DFT results

We ran DFT (r2SCAN) on an In atom (bonded to 6 O; 2.85 Å from the defect) at an O vacancy holding two H (charge 0; as two H on metals; the missing O was bonded to 2 In, 1 Ga and 1 Zn; nearest metals Ga at 1.7 Å, Zn at 2.1 Å, In at 2.5 Å, In at 2.8 Å and Ga at 2.9 Å) in low-density a-InGaZnO₄ (ρ = 5.53 g/cm³) (remark: not checked against measurements; a learned potential made the glass; with the core hole its sign may differ) and found that its In 1s XPS binding energy shift (initial-state approximation) referenced to the mean of all In sites in the defect-free film is -0.10 eV and its initial-state indium 1s core-electron binding energy minus that of the same atom without the defect is -0.28 eV.